Calculated properties

crystal & symmetry & case & functional & remark & result \\
\hline
amorphous Ga-Zn oxide (Ga:Zn = 5:1) & - & Ga atom (bonded to 5 O at 1.87 to 2.04 Å) (the lower in coupling of 2 such), defect-free, quenched sample 7 & r2SCAN with semicore states & such values missed their lab check; a learned potential made the glass & ⁷¹Ga QCC (C_Q) -20.0 MHz \\
the aqueous conversion of [BaCl(H2O)7]⁺ (distorted dodecahedral, singlet) to [BaCl(H2O)6]⁺ (pentagonal bipyramidal, singlet) & - & balanced by liquid water & PBE0-D3(BJ)/SMD//B3LYP-D4 with no outer waters & not checked against measurements & standard free energy change ΔG° at 25 °C 5.9 kJ/mol \\
monoclinic ZrO$_{2}$ & P2$_{1}$/c, monoclinic & N–Si defect pair ($\mathrm{N_{O}}$–$\mathrm{Si_{Zr}}$), charge 0, spin 1/2, on the O site with 4 Zr at a mean 2.21 Å, about C1 symmetry, nucleus: O with 3 Zr at 2.07 to 2.17 Å, 2.41 Å from the atom with the most spin & r2SCAN on HSE06 geometries & this charge is never the stable one; in a test radical the isotropic part was over 25% off the all-electron value & ¹⁷O A$_{iso}$ -51.7 MHz; ¹⁷O anisotropic hfi parameter (A∥ − a)/2 -24.2 MHz \\
an extra B atom in amorphous Ti35Al15N50 & - & mean over cells, no tunneling & RPBE + harmonic transition-state theory on rescaled r2SCAN geometries and vibrations & not checked against measurements; the glass itself settled at a site, which makes this unsure; the glass itself settled at a saddle, which makes this unsure; a most stable site has a host atom moved to another place, and a lower one may have been missed; a site's energy may be too low, if the glass itself settled; a cell of the glass isn't fully settled; the settled glass's own saddles weren't calculated, which makes the barrier unsure; for H in metallic glasses such barriers are mostly above the measured ones; a learned potential made the glass; may be off by several orders of magnitude & base-10 logarithm of the diffusivity in m²/s at 25 °C -54.4; base-10 logarithm of the diffusivity in m²/s at 100 °C -44.8; base-10 logarithm of the diffusivity in m²/s at 400 °C -27.8 \\
rutile GeO$_{2}$ & P4$_{2}$/mnm, tetragonal & Al–Ga defect pair ($\mathrm{Al_{Ge}}$–$\mathrm{Ga_{Ge}}$), charge -1, spin 1/2, about Cs symmetry, nucleus: O with 2 Ge at 1.86 to 1.87 Å and 1 Al at 1.88 Å, 2.67 Å from the atom with the most spin, mean of 2 alike & HSE06 hybrid DFT & - & ¹⁷O A$_{iso}$ -2.95 MHz; ¹⁷O anisotropic hfi parameter (A∥ − a)/2 -4.22 MHz; ¹⁷O quadrupole coupling constant 6.36 MHz; EFG asymmetry parameter η 0.71; atomic spin population (Voronoi partitioning) 0.021 electrons; l = 0 projected spin population in the atom's PAW sphere 0.001 electrons \\
bare GaAs(110) & - & etch step *GaBr + Br2(g) → *GaBr-Br + Br (on 1 As), where Br is shared with Ga (Br2 splitting its Br-Br bond; once the site has reacted with 1 Br2), 1.35 nm² cell & rev-vdW-DF2//r2SCAN+rVV10 & not checked against measurements & energy of adsorption before reaction (negative = favourable) -0.87 eV; energy of reaction (infinitely separated reactants to product) -1.70 eV \\
amorphous In-Zn oxide (In:Zn = 2:1) & - & O atom (bonded to 3 In and 1 Zn; 3.67 Å from the defect) at interstitial H (charge +1; as a hydroxyl; nearest metals Zn at 2.4 Å, In at 2.8 Å, In at 2.8 Å, In at 2.9 Å and In at 3.2 Å) & r2SCAN meta-GGA & such values missed their lab check; a learned potential made the glass & ¹⁷O C_Q 2.25 MHz; EFG asymmetry parameter η 0.88 \\
the aqueous cleavage of the Si-O bond of Si(OSiH3)(OH)2-OSiH3 (a cluster model of SiO2) by F⁻ & - & 2 further explicit waters, etchant at 1 mol/L, associative path & LC-ωPBE-D3(BJ)/SMD//B3LYP-D4 & this method missed its lab check & free energy of the pre-reaction complex with respect to the isolated reactants at 25 °C 9.7 kJ/mol; ΔG$_{TS1}$ relative to the sum of the isolated reactants (Si–F bond making, T = 25 °C) 27.0 kJ/mol; free energy of the adduct intermediate relative to the isolated reactants at 25 °C 19.7 kJ/mol; ΔG$_{TS2}$ relative to the free reactants (Si-O breaking, T = 25 °C) 61.5 kJ/mol; ΔG(separated reactants → product complex) at 25 °C 28.6 kJ/mol \\
N on O's site near the interface of amorphous HfO2 on amorphous In3GaZn2O8 & - & 6.4 Å into the amorphous In3GaZn2O8 from interface 1, at a site bonded to 1 Ga + 2 In + 1 Zn, Fermi level at the VBM of amorphous In3GaZn2O8, against N2 molecules and O2 molecules & r2SCAN meta-GGA & one site in one model; not checked against measurements & formation energy of the 0 charge state 4.84 eV; formation energy of the -1 charge state 5.76 eV \\
amorphous HfO$_{2}$ surface with 6.7 nm⁻² OH, modified by OH→Cl replacement at 3.3 nm⁻² & - & recoil ejection of HfCl2 from the surface, collective kick of the HfCl$_{2}$ unit (shared ligands in) along the surface normal, outward, 5 Hf–O and 2 Cl–Hf bonds to the surface, Hf at −3.39 Å relative to the highest atom, 1.19 nm² cell, 0 K & r2SCAN molecular dynamics & not checked against measurements; may be off, as the trajectory didn't conserve energy well; it passes close to another atom; a learned potential made the glass; the threshold for a recoil of one of its atoms alone could be quite different & recoil ejection threshold for Hf leaving as HfCl$_{2}$(OH)$_{2}$ 18.7 eV \\
SiHCl$_{3}$* → SiHCl$_{2}$* + Cl* on δ-Ni$_{2}$Si(100) (axes b < a < c), Ni termination, 22.9 Ni per nm² precoverage & - & lateral cell area: 1.05 nm² & rev-vdW-DF2 & this method missed its lab check on clean surfaces' barriers; an adsorbed state may be short-lived; it may split as it lands; the saddle is mainly another motion than the bond's breaking & forward activation barrier from the adsorbed reactant 0.21 eV \\
SiGe (space group F-43m) doped with 3.7×10²⁰ cm⁻³ Pb occupying 1.56% of the Si sublattice & - & ordered alloy, neutral dopants in a periodic supercell, undoped r2SCAN lattice parameters, without SOC & LAK on r2SCAN geometries & not checked against measurements & free carriers per dopant in the host bands 0.00 \\
cleavage of the Si–Si bond in the Si cluster model Si(SiH$_{3}$)(OH)$_{2}$-SiH$_{3}$ by aqueous HF$_{2}$⁻ & - & no additional explicit waters, 1 M etchant, associative pathway & ωB97M-V/SMD//B3LYP-D4 & this method missed its lab check; with so few waters the separated reactants lie too high, so the etchant seems too reactive & E$_{el}$(reactant complex) − E$_{el}$(separated reactants) -46.6 kJ/mol; E$_{el}$(TS1, Si-F formation) − E$_{el}$(separated reactants) -20.2 kJ/mol; ΔE$_{el}$(separated reactants → intermediate adduct) -36.6 kJ/mol; E$_{el}$(TS2) − E$_{el}$(separated reactants) for Si-Si cleavage and 2 H transfers -9.2 kJ/mol; electronic energy of the post-reaction complex with respect to the separated reactants -187.2 kJ/mol \\
reaction Ru(PhEt)(chd)* → Ru(chd)* + PhEt* on Ru(10-11) & - & PhEt: ethylbenzene, chd: 1,3-cyclohexadiene & harmonic transition-state theory on r2SCAN+rVV10//rev-vdW-DF2 & the same calculation in rev-vdW-DF2 missed its lab check on barriers; an adsorbed state has a lower form, perhaps behind a barrier; the path may rise further; only an estimate, as no saddle converged & log10(k$_{1}$/s⁻¹), forward step, T = 200 °C 4.9; log10(k$_{1}$/s⁻¹), forward step, T = 300 °C 6.3; log10(k$_{1}$/s⁻¹), forward step, T = 400 °C 7.3 \\
bare TiN(100) & - & N atom (in C6H18N3Zr; bonded to 2 C and Zr, and to Ti of the surface; one of 2 alike) of the adsorbed product of the step Zr(NMe2)4 → Zr(NMe2)3* + NMe2*, coverage 0.86 per nm² & r2SCAN ΔSCF on r2SCAN+rVV10 geometries & not checked against measurements; the program warned about the relaxation's electronic state; the product may have lower forms; the hole is probably overscreened in this small cell & N 1s XPS chemical shift vs. N bonded to 2 C and Zr in gas-phase Zr[N(CH3)2]4 (adsorbate-free surface work function added) -1.00 eV; final-state (screening) part of the N 1s shift (relative to N bonded to 2 C and Zr in gaseous Zr(NMe2)4, after adding the adsorbate-free surface's work function) -1.93 eV \\
gaseous TiCl2I & - & name: dichloroiodotitanium & binary-encounter-Bethe (BEB) theory on G0W0 levels//ωB97X-D3(BJ) & not checked against measurements & total electron ionization cross section at 10 eV 0.0152 Å²; total electron ionization cross section at 12 eV 0.710 Å²; total electron ionization cross section at 15 eV 3.25 Å²; total electron ionization cross section at 20 eV 7.20 Å²; total electron ionization cross section at 30 eV 12.0 Å²; total electron ionization cross section at 50 eV 15.1 Å² \\
amorphous indium gallium oxide with an atomic In:Ga ratio of 1:2 & - & O atom (neighbours Ga at 1.84 Å (which has 4 O), Ga at 2.17 Å (5 O), In at 2.19 Å (7 O), In at 2.34 Å (5 O)), defect-free quenched model 4 in its rearranged, lower-energy state, convolved with a 1 eV broadening function, energy axis calibrated on the observed ZnO peak & r2SCAN with half a core hole & not checked against measurements; a learned potential made the glass & O K-edge absorption cross section at the 1st of 2 peaks 1.03 Mb; cross section at the 2nd of 2 maxima in the O K-edge NEXAFS 0.98 Mb \\
α-cristobalite SiO$_{2}$(101) with a single-silanol surface concentration of 4.9 × 10¹⁴ cm⁻² & - & reaction O-H* + O-SiH2(NEt2)* → (O)2SiH2* + HNEt2 (later ligand exchange; following O-H* + SiH2(NEt2)2 → O-SiH2(NEt2)* + HNEt2; the grafted Si is bonded to one O of the surface), lateral cell size 1.63 nm² & r2SCAN+rVV10 & - & Δμ$_{z}$ per cell (z outward, surface after the step minus surface before, any gaseous product removed) -0.40 e Å \\
amorphous InGaZnO4 & - & Zn atom (bonded to 5 O; 3.61 Å from the defect) at an O vacancy holding one H (charge -1; as H on metal; the missing O was bonded to 1 In, 1 Ga and 1 Zn; nearest metals Zn at 1.7 Å, In at 1.9 Å, Ga at 2.3 Å, Ga at 2.6 Å and Ga at 3.1 Å) & HSE06 on r2SCAN geometries & such values missed their lab check; a learned potential made the glass; it may ionize in a larger cell; metals trap two of the electrons, and in HSE06 such forms are almost never as stable as charge +1 & C_Q(⁶⁷Zn) -15.7 MHz \\
step Mo(C$_{6}$H$_{6}$)(CO)$_{3}$* + O* → Mo(C$_{6}$H$_{6}$)(CO)$_{2}$* + CO$_{2}$* on Mo(110) with a preadsorbed O coverage of 9.1 nm⁻² & - & lateral cell area: 1.75 nm² & optB88-vdW//rev-vdW-DF2 & the same calculation in rev-vdW-DF2 missed its lab check on clean surfaces' barriers; the barrier may be far too high, as the path may not begin at the reactant's lowest pose; the clean surface's cell may differ in width; the clean surface's value is doubtful & ΔE$_{TS}$ relative to the clean surface (gas-phase reference for both) 3.51 eV \\
hydroxylated α-Al2O3(0001), with 15.3 bridging OH per nm² & - & band of the bend of OH bonded to two Al (mixed with the rock of CH3 bonded to Si; the lower in wavenumber of 2 such; 6 modes per cell) at the reacting site before the step O-SiMe3* + TiCl4 → O-TiCl3* + SiMe3Cl (earlier: SiMe3(NMe2) binds at O-H and loses NMe2 as HNMe2), 1.4 nm² cell & DFT (PBEsol) & such values missed their lab check in r2SCAN+rVV10 & harmonic freq. (intensity-weighted avg.) 841 cm⁻¹ \\
hydrolysis of the Si-Si bond in Si(SiH$_{3}$)$_{2}$(OH)-SiH$_{3}$ (a cluster model of silicon) in aqueous solution & - & 6 additional explicit water molecules, pure water, associative mechanism & LC-ωPBE-D3(BJ)/SMD//B3LYP-D4 & this method missed its lab check & ΔG of TS2 vs. separated reactants (H transfer, 25 °C) 104.3 kJ/mol \\
amorphous gallium zinc oxide with an atomic Ga:Zn ratio of 2:1 & - & Ga atom (bonded to 5 O; to 4 O without the defect; 3.77 Å from the defect) at an O vacancy (charge 0; the missing O was bonded to 2 Ga and 1 Zn; nearest metals Ga at 1.5 Å, Ga at 1.6 Å, Zn at 2.4 Å, Zn at 3.1 Å and Ga at 3.2 Å) & r2SCAN meta-GGA & such values missed their lab check; a learned potential made the glass & ⁷¹Ga QCC (C_Q) 17.7 MHz; EFG asymmetry parameter η 0.69 \\
ZrO$_{2}$ (polar orthorhombic, No. 29) doped with Al on 3.12% of cation sites and H on 1.56% of anion sites & - & mechanically free, single SQS configuration Zr$_{31}$AlO$_{63}$H, uniform polarization flip, spacer layers turn polar and polar layers turn into spacers & DFT (PBEsol) & the same calculation in r2SCAN+rVV10 missed its lab check; real films switch at far lower fields & intrinsic E$_{c}$ from the steepest slope of the path (forward) 10.1 MV/cm; E$_{c}$,int from the path's maximum slope, backward direction 7.8 MV/cm \\
hexagonal VSi$_{2}$ & P6$_{2}$22, hexagonal & free-standing (10$\bar{1}$0) nanofilm (thickness 1.13 nm), 17 atomic planes thick, silicon outermost on each side, initially 0.64 Å from the silicon plane beneath & r2SCAN meta-GGA & magnetic here, unlike the bulk, perhaps spuriously & relaxed interlayer distance between layers 1 and 2 from the top 0.579 angstrom; relaxed interlayer distance between layers 2 and 3 from the top 0.588 angstrom; relaxed interlayer distance between layers 3 and 4 from the top 0.624 angstrom \\
gaseous RhCl(PF3) & - & name: chloro(trifluorophosphine)rhodium & binary-encounter-Bethe (BEB) theory on G0W0 levels//ωB97X-D3(BJ) & not checked against measurements; a ground state's spin is unsure & total electron ionization cross section at 10 eV 0.0262 Å²; total electron ionization cross section at 12 eV 0.732 Å²; total electron ionization cross section at 15 eV 2.46 Å²; total electron ionization cross section at 20 eV 5.23 Å²; total electron ionization cross section at 30 eV 9.73 Å²; total electron ionization cross section at 50 eV 13.7 Å² \\
ordered Hf$_{0.5}$Zr$_{0.5}$O$_{2}$ & P2$_{1}$, monoclinic & K in an interstitial position, ordered alloy & HSE06 hybrid DFT & a lower state may be missing; the carriers may be the host's own; this method missed its lab check on levels & free-to-bound emission linewidth at room temperature (hole capture in charge state 0) 0.70 eV \\
Mn_5 cluster adsorbed on Pt(111) & - & most favorable adsorption geometry found, cluster unreacted with the surface & RPBE & the same calculation in r2SCAN+rVV10 missed its lab check & energy gain per atom on clustering of isolated adatoms (positive if clustering is favourable) -0.08 eV; E_(N−1) + E$_{1}$ − E$_{N}$ (adsorbed clusters and isolated adatom) -0.08 eV; binding energy per atom relative to free atoms (positive = bound) 3.45 eV; E_3 + E_2 − E$_{N}$ (adsorbed clusters, N the total number of atoms) -0.08 eV \\
fluorinated bixbyite In$_{2}$O$_{3}$(111) slab with 3.4 bridge-site F atoms per nm² of surface & - & surface O atom (bonded to Mo of the adsorbate; 3.0 Å above the adsorbate-free surface's top heavy atom) beside reacted MoF6 (split into F5MoO (with O from the slab, on In) and F (on In)), surface coverage 0.56 nm⁻² & r2SCAN ΔSCF on r2SCAN+rVV10 geometries & its lab check passed, but had no case like this; other products may be lower & O 1s BE shift from the substrate line (initial-state part only) 2.03 eV \\
the gas-phase dissociation IrCp(CO) → IrCp + CO & - & - & CCSD(T)//ωB97X-D3(BJ) & not checked against measurements; a ground state's spin is unsure & BDE(0 K) 2.86 eV \\
4H polytype SiC(11$\bar{2}$0), adsorbed H coverage 11.2 nm⁻² on the initially clean surface & - & A = 1.07 nm² per surface cell & rev-vdW-DF2//r2SCAN+rVV10 & r2SCAN+rVV10 missed its lab check on level shifts & vacuum potential energy step change from the unmodified surface, relative to the deep-slab potential -0.81 eV \\
cubic W & Im$\bar{3}$m, cubic & N adatom on the (110) surface, N bound to 3 terrace W midway between steps, N–N spacing 8.2 Å parallel to the steps, which run along [1$\bar{1}$1] between 11.6 Å terraces on non-reconstructed vicinal (5 4 $\bar{1}$) & DFT (PBEsol) & - & height h above the ideal (unrelaxed) terrace 1.09 angstrom; minimum N-W distance 1.96 angstrom \\